When the reaction CH3OH* → CH3O* + H* on Ru(0001) is calculated with optB88-vdW//rev-vdW-DF2 (remark: the same calculation in rev-vdW-DF2 missed its lab check), the forward activation barrier from the adsorbed reactant is 0.78 eV and the transition-state energy relative to the gas-phase reactant is 0.00 eV.
When the decomposition of chemisorbed or physisorbed SiH2F to surface-bound SiHF and H on Co/Si-terminated CoSi(100) is calculated with r2SCAN+rVV10//rev-vdW-DF2 (remark: the same calculation in rev-vdW-DF2 missed its lab check; the slab's lower magnetic state isn't used), the forward activation barrier from the adsorbed reactant is 0.27 eV.
When the reaction Rh(hfac)* → Rh(CF3C(O)CC(CF3)O)* + H* on Rh(111) (hfac: hexafluoroacetylacetonate) is calculated with r2SCAN+rVV10//rev-vdW-DF2 (remark: the same calculation in rev-vdW-DF2 missed its lab check; the slab's lower magnetic state isn't used), the forward activation barrier from the adsorbed reactant is 1.07 eV.
When BO* dissociation to B* and O* on the Ni/Si-terminated NiSi(111) surface is calculated with optB88-vdW//rev-vdW-DF2 (remark: the same calculation in rev-vdW-DF2 missed its lab check; the barrier may be too low, as DFT didn't follow the whole path), the forward activation barrier from the adsorbed reactant is 1.36 eV.
When CH3OH(ads) → CH3(ads) + OH(ads) on γ-TiAl(110) with Al termination is calculated with RPBE//rev-vdW-DF2 (remark: may include the slab's own magnetism; the program warned about an electronic state), the forward activation barrier from the adsorbed reactant is 1.09 eV and the transition-state energy relative to the gas-phase reactant is 0.79 eV.
We ran rev-vdW-DF2 on the reaction AlH2I* → AlHI* + H* on Al/Sc-terminated Al3Sc(111) (remark: this method missed its lab check) and found that its forward activation barrier from the adsorbed reactant is 0.03 eV and its transition-state energy relative to the gas-phase reactant is -1.88 eV.
We ran r2SCAN+rVV10//rev-vdW-DF2 on scission of surface-bound CC(O)CO into surface-bound CCO and CO on Mo(111) (remark: the same calculation in rev-vdW-DF2 missed its lab check) and found that its forward activation barrier from the adsorbed reactant is 0.63 eV.
When the dissociation of adsorbed CH2CHC into adsorbed CH2CC and H on Ir(211) is calculated with RPBE//rev-vdW-DF2, the forward activation barrier from the adsorbed reactant is 0.43 eV.
We ran optB88-vdW//rev-vdW-DF2 on SiI3CH3* → CH3* + SiI3* on the Si-terminated C49-TiSi2(021) surface (a < c < b) (remark: the same calculation in rev-vdW-DF2 missed its lab check; a lower path, on which other bonds change too, may exist; only an estimate, as no saddle converged) and found that its forward activation barrier from the adsorbed reactant is 0.67 eV and its transition-state energy relative to the gas-phase reactant is 0.01 eV.
When the formation of cyclo[CH2CH2CHCHCH]* and H* from cyclo[CH2CH2CH2CHCH]* on the Si termination of tetragonal MoSi2(112) is calculated with rev-vdW-DF2 (remark: this method missed its lab check), the forward activation barrier from the adsorbed reactant is 0.85 eV and the transition-state energy relative to the gas-phase reactant is -0.52 eV.
When CHNH(ads) → CH(ads) + NH(ads) on mixed-terminated (Hf/N) HfN(100) is calculated with RPBE//rev-vdW-DF2 (remark: the program warned about an electronic state; a much lower path may exist), the forward activation barrier from the adsorbed reactant is 2.18 eV.
We ran optB88-vdW//rev-vdW-DF2 on the TaN(10-11) surface reaction TaNI2* → TaNI* + I* (ε phase, N-terminated slab) (remark: the same calculation in rev-vdW-DF2 missed its lab check; an earlier saddle may be higher) and found that its forward activation barrier from the adsorbed reactant is 0.09 eV.
We ran r2SCAN+rVV10//rev-vdW-DF2 on CH3NH* → CH2NH* + H* on the Al-terminated Al3Ta(110) surface (remark: the same calculation in rev-vdW-DF2 missed its lab check) and found that its forward activation barrier from the adsorbed reactant is 1.92 eV.
We ran rev-vdW-DF2 on CHCHCHC* dissociation into CHCHC* and CH* on the Al-terminated θ-CuAl2(001) surface (remark: this method missed its lab check) and found that its forward activation barrier from the adsorbed reactant is 1.20 eV.
When the reaction Ti(CH3CH(CH3)O)2(NH3)* → Ti(CH3CH(CH3)O)2* + NH3* on N/Ti-terminated TiN(100) is calculated with rev-vdW-DF2 (remark: this method missed its lab check), the forward activation barrier from the adsorbed reactant is 0.48 eV.
We ran optB88-vdW//rev-vdW-DF2 on AlH2Cl* → AlH2* + Cl* on the Al-terminated Al3Ti(110) surface (remark: the same calculation in rev-vdW-DF2 missed its lab check) and found that its forward activation barrier from the adsorbed reactant is 0.31 eV and its transition-state energy relative to the gas-phase reactant is -1.52 eV.
We ran optB88-vdW//rev-vdW-DF2 on the decomposition of chemisorbed or physisorbed Al(C2H5)Cl2 to surface-bound Al(C2H5)Cl and Cl on Al/Ir-terminated IrAl(110) (remark: the same calculation in rev-vdW-DF2 missed its lab check) and found that its forward activation barrier from the adsorbed reactant is 0.35 eV and its transition-state energy relative to the gas-phase reactant is -1.71 eV.
We ran optB88-vdW//rev-vdW-DF2 on the reaction Ru(acac)* → Ru* + acac* on Ru/Si-terminated CsCl-type RuSi(110) (acac: acetylacetonate) (remark: the same calculation in rev-vdW-DF2 missed its lab check) and found that its forward activation barrier from the adsorbed reactant is 0.93 eV.
When the reaction Al(Me-amd)(CH3)* → Al(Me-amd)* + CH3* on Al-terminated RuAl(100) (Me-amd: N,N'-dimethylacetamidinate) is calculated with rev-vdW-DF2 (remark: this method missed its lab check), the forward activation barrier from the adsorbed reactant is 1.12 eV.
When the formation of SiH* and dmap* from SiHOCH(CH2N(CH3)2)(CH3)* on the Ni-terminated (100) facet of δ-Ni2Si (indexed with b < a < c) (dmap: 1-dimethylamino-2-propoxide) is calculated with optB88-vdW//rev-vdW-DF2 (remark: the same calculation in rev-vdW-DF2 missed its lab check), the forward activation barrier from the adsorbed reactant is 1.03 eV.
When SiH3N(CH3)2(ads) → N(CH3)2(ads) + SiH3(ads) on NiSi2(111) with Si termination is calculated with RPBE//rev-vdW-DF2 (remark: only an estimate, as no saddle converged; the reactant is unbound in this method, so this means little), the forward activation barrier from the adsorbed reactant is 0.40 eV.
When the reaction Mo(NH2)F2* → Mo(NH)F2* + H* on Mo/N-terminated β-Mo2N(001) is calculated with r2SCAN+rVV10//rev-vdW-DF2 (remark: the same calculation in rev-vdW-DF2 missed its lab check), the forward activation barrier from the adsorbed reactant is 1.23 eV.
When the reaction Al(CH3)3* → Al(CH3)2* + CH3* on Al/Ni-terminated NiAl(110) precovered with 3.2 CH2CHCH2 per nm² (cell cross-section 0.94 nm^2) is calculated with r2SCAN+rVV10//rev-vdW-DF2 (remark: the same calculation in rev-vdW-DF2 missed its lab check on clean surfaces' barriers; the saddle has no imaginary mode on a rigid slab), the forward activation barrier from the adsorbed reactant is 0.25 eV and the transition-state energy relative to the gas-phase reactant is -0.57 eV.
When SiH2Cl2* → SiH2Cl* + Cl* on the Si-terminated CoSi2(111) surface is calculated with r2SCAN+rVV10//rev-vdW-DF2 (remark: the same calculation in rev-vdW-DF2 missed its lab check), the forward activation barrier from the adsorbed reactant is 0.86 eV and the transition-state energy relative to the gas-phase reactant is 0.49 eV.
When Co(CH2CHCH)(a) → Co(a) + CH2CHCH(a) on the CoAl(110) surface terminated by both Al and Co is calculated with r2SCAN+rVV10//rev-vdW-DF2 (remark: the same calculation in rev-vdW-DF2 missed its lab check; the energy of spin polarization is rev-vdW-DF2's; the program warned about an electronic state; may be too high, as its change with spin is borrowed; the slab's lower magnetic state isn't used), the forward activation barrier from the adsorbed reactant is 0.35 eV.
We ran optB88-vdW//rev-vdW-DF2 on the reaction SiF2CH3* → SiFCH3* + F* on Si-terminated IrSi(011) (axes b < a < c) (remark: the same calculation in rev-vdW-DF2 missed its lab check) and found that its forward activation barrier from the adsorbed reactant is 0.07 eV.
We ran RPBE//rev-vdW-DF2 on the reaction SiCl3I* → SiCl2I* + Cl* on Si-terminated tetragonal WSi2(112) (remark: the reactant is unbound in this method, so this means little) and found that its forward activation barrier from the adsorbed reactant is 0.65 eV.